Calculated properties

## MgGeP$_2$ in Pna2$_1$, orthorhombic
DFT-HSE06 results
calculated direct band gap: 2.399 eV
measured: MgGeP2 (sphalerite, F-43m): band gap = 2.0 eV

## SiBiSe$_3$ in R$\bar{3}$, rhombohedral
HSE06+D3(BJ) results
calculated direct band gap: 1.139 eV
directionally averaged hole effective mass (harmonic mean): 0.331 m_e

## ordered AlP$_{0.6}$As$_{0.4}$ in R3m, rhombohedral, (0001) plane strained biaxially by +2.4%
DFT-HSE06 results
calculated direct band gap: 2.739 eV

## Ga$_3$Al$_3$P$_2$As$_4$ in P3m1, trigonal
revM06 results
calculated direct band gap: 3.294 eV

## ScMoN$_3$ in Ama2, orthorhombic
DFT-HSE06 results
calculated direct band gap: 2.295 eV

## NiCrF6 in R-3, on the lattice of NiMoF6
PBEsol0 results
calculated direct band gap: 3.518 eV
largest local magnetic moment (spin contribution): 1.883 Bohr magnetons

## ordered Mg$_{0.2}$Zn$_{0.8}$Se in I$\bar{4}$, tetragonal
PBEsol+D3(BJ) results
calculated direct band gap: 1.440 eV

## Ag$_2$ZrF$_6$ in P$\bar{3}$1m, trigonal
DFT (LDA) results
calculated direct band gap: 2.199 eV